DFT results

We ran RPBE//r²SCAN+rVV10 on the reaction Sn* + 4 F* + DME(g) → Sn vacancy + SnF4(DME)(g) (DME = 1,2-dimethoxyethane) at a top Sn atom (originally bonded to 6 F) on SnF$_{4}$ (001) surface (surface unit cell of 1.65 nm²) (remark: not checked against measurements) and found that its overall reaction energy per atom removed is 0.86 eV.